Simulation summary

formula	case	functional	mean arsenic–ligand oxygen bond length [angstrom]	average As–O(oxo) bond length [angstrom]	As–O(H) bond length (avg.) [angstrom]	number of H-bonds donated to outer-shell waters	number of H-bonds accepted by the solute from the outer waters
[AsO2(HO2)(OH)]⁻(aq)	tetrahedral, singlet, ligand bound by 1 O, protonated at O; ligand, in any protonation state: peroxide	B3LYP-D4/C-PCM with 12 explicit outer waters	1.822	1.663	1.748	2	6